Simulation summary

formula	system	functional	remark	ionisation energy of occupied level 1, counted from the highest, degenerate levels grouped [eV]	ionisation energy of occupied level 2, counted from the highest, degenerate levels grouped [eV]	ionisation energy of occupied level 3, counted from the highest, degenerate levels grouped [eV]	ionisation energy of occupied level 4, counted from the highest, degenerate levels grouped [eV]	ionisation energy of occupied level 5, counted from the highest, degenerate levels grouped [eV]	ionisation energy of occupied level 6, counted from the highest, degenerate levels grouped [eV]
gaseous RhF3	name: rhodium trifluoride	G0W0@ωB97X-D3(BJ)//ωB97X-D3(BJ)	not checked against measurements	11.6	11.8	12.3	12.6	12.6	12.9
gaseous Nb(SH)2	name: bis(sulfanyl)niobium	G0W0@ωB97X-D3(BJ)//ωB97X-D3(BJ)	not checked against measurements	7.8	7.9	8.0	9.9	9.9	10.2